IrCp(CO)2 adsorbed on Ir(211) precovered with 5.5 H per nm², cell cross-section 1.82 nm^2 by optB88-vdW//rev-vdW-DF2 (remark: the same calculation in rev-vdW-DF2 missed its lab check on clean surfaces; an adsorbate's ring lies on the surface, and has nearly left its metal; a pose with a barely broken bond is lower; an adsorbed state may be short-lived; it may split as it lands) -> ΔΔE_ads vs. clean surface (positive = weaker binding) 1.31 eV